Simulation summary

krypton in R-3m
functional: rVV10
energy relative to the hcp structure: 0.01 meV/atom

xenon in Fmmm
functional: r²SCAN+D3(BJ)
energy relative to the hcp structure: 22.39 meV/atom